Simulation summary

When Ca3LaZn4 in P4/mmm is calculated with r2SCAN, the interband ε2 at 3 eV is 5.7 and the interband ε2 at 5 eV is 4.0.

We ran HSE06 on YScO2S in P4mm and found that its calculated Eg is 4.4 eV.

When Ti2RhIr5 in Pbam is calculated with r2SCAN, the N(EF) with SOC is 0.70 per eV per atom and the atomisation energy per atom including spin-orbit effects is 6.58 eV per atom.

We ran r2SCAN on Cs3Ag2ScF9 in P-3m1 and found that its N(EF) is 0.21 per eV per atom.